First-principles data

compound, space group, system, functional, remark, result
reaction Ru(C2H5)Cl(CO)3* + H* → RuCl(CO)3* + C2H6* on Al-terminated RuAl(100), -, -, harmonic transition-state theory on r2SCAN+rVV10//rev-vdW-DF2, the same calculation in rev-vdW-DF2 missed its lab check on barriers; a much lower path may exist, "lg(kf/s⁻¹) at 200 °C, site-normalised, unit coverages -4.7; lg(kf/s⁻¹) at 300 °C, site-normalised, unit coverages -1.6; lg(kf/s⁻¹) at 400 °C, site-normalised, unit coverages 0.5; log10(k_rev/s⁻¹) at 300 °C, per site at unit coverages -12.4"
surface reaction AlBr2_ads → AlBr_ads + Br_ads on single-crystal W(110), -, -, harmonic transition-state theory on optB88-vdW//rev-vdW-DF2, "the same calculation in rev-vdW-DF2 missed its lab check on barriers; the barrier may be far too high, as the path may not begin at the reactant's lowest pose; the path may not begin at the reactant's pose; the saddle is mainly another motion than the bond's breaking", "log10(k_rev/s⁻¹) at 300 °C, per site at unit coverages 6.0"
ethylene glycol adsorbed on α-cristobalite SiO2(101) with 4.9 single silanols per nm², -, "coverage 0.61 per nm², intact", r2SCAN+rVV10, -, deformation energy of the surface 0.40 eV; energy cost of distorting the adsorbate from its free geometry to its adsorbed geometry 0.08 eV; interaction energy between the distorted adsorbate and distorted surface -1.55 eV; non-local van der Waals contribution to the adsorption energy -0.19 eV
4H-SiC, P6_3mc, "V_C–Mg_Si center, h site of C, k site of Si, net magnetization 1 μB in the -1 charge state and 0 μB in the -2 charge state, -1 charge state in a metastable structure", HISS, such values missed their lab check, "vertical optical ionization energy, electron to the conduction band, initial charge state -2 0.95 eV; vertical emission energy for radiative hole capture at charge state -2 2.73 eV"